Task: estimate the r²SCAN result for H_i near the o-HfO2(100)/a-SiO2 interface (interface 2, 4.0 Å deep in orthorhombic HfO2, binds 1 O when in charge state +1 and 3 Hf when in charge state -2) (remark: one site in one model; shallow levels aren't counted).
Answer: most stable charge state for E_F at the valence band maximum of orthorhombic HfO2 1 e and stable charge state with the Fermi level at the CBM of orthorhombic HfO2 -1 e